DFT results

Ga-Zn-O in the amorphous phase (Ga:Zn at. ratio 5:1), Ga atom (neighbours O at 1.81, 1.87, 1.90 and 1.97 Å; H at 1.78 Å; nearest metal Ga at 2.66 Å; 1.78 Å from the defect) at an O vacancy holding one H (charge 0; as H on metal; the missing O was bonded to 3 Ga; nearest metals Ga at 1.6 Å, Ga at 1.7 Å, Ga at 2.3 Å, Ga at 3.3 Å and Ga at 3.4 Å)
functional: r2SCAN
remark: a learned potential made the glass; this form is never the stable one in HSE06
net s spin on the atom (in its PAW sphere): 0.015 electrons
net p spin on the atom (in its PAW sphere): 0.028 electrons
net d spin on the atom (in its PAW sphere): 0.016 electrons

amorphous 1:1:2 indium-gallium-zinc oxide, In atom (neighbours O at 2.12, 2.12, 2.31 and 2.32 Å; nearest metal Zn at 3.01 Å; 1.96 Å from the defect) with the most spin in its sphere at an O vacancy holding one H (charge 0; as H on metal; the missing O was bonded to 2 In and 2 Zn; nearest metals In at 2.0 Å, Zn at 2.1 Å, In at 2.2 Å, Zn at 2.2 Å and Zn at 3.5 Å)
functional: LAK on r²SCAN geometries
remark: a learned potential made the glass; this form is never the stable one in HSE06
net s spin on the atom (in its PAW sphere): 0.195 electrons
net p spin on the atom (in its PAW sphere): 0.105 electrons
net d spin on the atom (in its PAW sphere): -0.007 electrons

amorphous 1:3:6 indium-gallium-zinc oxide, O atom (neighbours Ga at 1.84 Å (which has 4 O), Ga at 1.90 Å (4 O), Zn at 2.00 Å (4 O); 2.46 Å from the defect) at an O vacancy with one H 2.4 Å away (charge 0; as H on metal; the missing O was bonded to 1 Ga and 2 Zn; the metals nearest to the vacant site are Zn at 1.6 Å, Ga at 1.8 Å, Ga at 2.7 Å, Zn at 2.9 Å and Zn at 3.4 Å)
functional: r2SCAN
remark: a learned potential made the glass; this form is never the stable one in HSE06
net s spin on the atom (in its PAW sphere): 0.004 electrons
net p spin on the atom (in its PAW sphere): 0.038 electrons

amorphous InGaZnO4 of low density (4.75 g/cm³), Zn atom (neighbours O at 1.94, 1.97 and 2.10 Å; nearest metal Ga at 2.76 Å; 4.22 Å from the defect) at an O vacancy holding one H (charge 0; as H on metal; the missing O was bonded to 3 In; nearest metals In at 2.2 Å, In at 2.3 Å, In at 2.4 Å, Zn at 3.2 Å and In at 3.7 Å)
functional: LAK on r²SCAN geometries
remark: a learned potential made the glass; it may ionize in a larger cell; this form is never the stable one in HSE06
net s spin on the atom (in its PAW sphere): 0.114 electrons
net p spin on the atom (in its PAW sphere): 0.075 electrons
net d spin on the atom (in its PAW sphere): -0.010 electrons

In-Ga-O in the amorphous phase (In:Ga at. ratio 1:2), O atom (neighbours Ga at 1.85 Å (which has 4 O), Ga at 1.98 Å (4 O), In at 2.13 Å (6 O); 3.9 Å from the defect) at an O vacancy holding one H (charge 0; as H on metal; the missing O was bonded to 4 Ga; nearest metals Ga at 1.7 Å, Ga at 2.0 Å, Ga at 2.1 Å, Ga at 2.1 Å and Ga at 3.3 Å)
functional: LAK on r²SCAN geometries
remark: a learned potential made the glass; this form is never the stable one in HSE06
net s spin on the atom (in its PAW sphere): 0.008 electrons
net p spin on the atom (in its PAW sphere): 0.061 electrons

amorphous In-Zn oxide (In:Zn = 5:1), In atom (neighbours O at 2.10, 2.15, 2.16 and 2.23 Å; H at 1.86 Å; nearest metal Zn at 3.10 Å; 1.86 Å from the defect) at an O vacancy holding one H (charge 0; as H on metal; the missing O was bonded to 3 In; nearest metals In at 2.1 Å, In at 2.1 Å, In at 2.2 Å, In at 3.1 Å and Zn at 3.5 Å)
functional: r2SCAN
remark: a learned potential made the glass; the structure isn't a minimum in HSE06; it may ionize in a larger cell; this form is never the stable one in HSE06
net s spin on the atom (in its PAW sphere): 0.008 electrons
net p spin on the atom (in its PAW sphere): 0.010 electrons
net d spin on the atom (in its PAW sphere): 0.002 electrons

amorphous In-Ga-Zn oxide (In:Ga:Zn = 1:2:1), Zn atom (neighbours O at 1.92, 1.95, 1.98 and 2.09 Å; nearest metal Ga at 3.07 Å; 2.68 Å from the defect) at an O vacancy with one H 3.4 Å away (charge 0; as H on metal; the missing O was bonded to 1 In, 2 Ga and 1 Zn; the metals nearest to the vacant site are In at 1.8 Å, Zn at 2.0 Å, Ga at 2.5 Å, Ga at 3.2 Å and Ga at 3.3 Å)
functional: LAK on r²SCAN geometries
remark: a learned potential made the glass; this form is never the stable one in HSE06
net s spin on the atom (in its PAW sphere): 0.004 electrons
net p spin on the atom (in its PAW sphere): 0.004 electrons
net d spin on the atom (in its PAW sphere): 0.003 electrons

amorphous 2:1:2 indium-gallium-zinc oxide, O atom (neighbours Ga at 1.96 Å (which has 3 O), Ga at 2.06 Å (5 O), In at 2.16 Å (5 O), Zn at 2.16 Å (5 O); 4.1 Å from the defect) at an O vacancy holding one H (charge 0; as H on metal; the missing O was bonded to 2 Ga and 1 Zn; nearest metals Ga at 1.7 Å, Zn at 1.9 Å, Ga at 2.3 Å, Zn at 3.0 Å and In at 3.4 Å)
functional: LAK on r²SCAN geometries
remark: a learned potential made the glass; it may ionize in a larger cell; this form is never the stable one in HSE06
net s spin on the atom (in its PAW sphere): 0.008 electrons
net p spin on the atom (in its PAW sphere): 0.050 electrons

amorphous In-Ga oxide (In:Ga = 1:1), In atom (neighbours O at 2.13, 2.17, 2.25 and 2.34 Å; nearest metal Ga at 3.32 Å; 3.38 Å from the defect) with the most spin in its sphere at an O vacancy holding one H (charge 0; as H on metal; the missing O was bonded to 1 In and 2 Ga; nearest metals In at 2.1 Å, Ga at 2.1 Å, Ga at 2.2 Å, Ga at 3.1 Å and In at 3.4 Å)
functional: LAK on r²SCAN geometries
remark: a learned potential made the glass; this form is never the stable one in HSE06
net s spin on the atom (in its PAW sphere): 0.201 electrons
net p spin on the atom (in its PAW sphere): 0.090 electrons
net d spin on the atom (in its PAW sphere): -0.004 electrons

In-Zn-O in the amorphous phase (In:Zn at. ratio 2:1), In atom (neighbours O at 2.05, 2.08 and 2.13 Å; nearest metal Zn at 3.13 Å; 3.08 Å from the defect) with the most spin in its sphere at an O vacancy holding one H (charge 0; as H on metal; the missing O was bonded to 2 In and 2 Zn; nearest metals Zn at 1.8 Å, Zn at 2.1 Å, In at 2.5 Å, In at 2.8 Å and In at 3.1 Å)
functional: HSE06 on r²SCAN geometries
remark: a learned potential made the glass; it may ionize in a larger cell; this form is never the stable one in HSE06
net s spin on the atom (in its PAW sphere): 0.150 electrons
net p spin on the atom (in its PAW sphere): 0.071 electrons
net d spin on the atom (in its PAW sphere): 0.010 electrons

amorphous 2:3:1 indium-gallium-zinc oxide, O atom (neighbours In at 2.06 Å (which has 6 O), In at 2.09 Å (4 O), In at 2.12 Å (6 O); 3.33 Å from the defect) at an O vacancy with one H 4.0 Å away (charge 0; as H on metal; the missing O was bonded to 2 In and 2 Ga; the metals nearest to the vacant site are In at 1.7 Å, Zn at 1.8 Å, Ga at 2.2 Å, Ga at 3.2 Å and Ga at 3.6 Å)
functional: HSE06 on r²SCAN geometries
remark: a learned potential made the glass; it may ionize in a larger cell; this form is never the stable one in HSE06
net s spin on the atom (in its PAW sphere): 0.007 electrons
net p spin on the atom (in its PAW sphere): 0.052 electrons

In-Ga-O in the amorphous phase (In:Ga at. ratio 3:1), O atom (neighbours In at 2.13 Å (which has 6 O), In at 2.17 Å (5 O), In at 2.19 Å (5 O), In at 2.27 Å (6 O); 3.29 Å from the defect) at an O vacancy with one H 3.2 Å away (charge 0; as H on metal; the missing O was bonded to 4 In; the metals nearest to the vacant site are In at 1.9 Å, In at 2.0 Å, In at 2.4 Å, In at 3.8 Å and In at 3.8 Å)
functional: r2SCAN
remark: a learned potential made the glass; it may ionize in a larger cell; this form is never the stable one in HSE06
net s spin on the atom (in its PAW sphere): 0.005 electrons
net p spin on the atom (in its PAW sphere): 0.034 electrons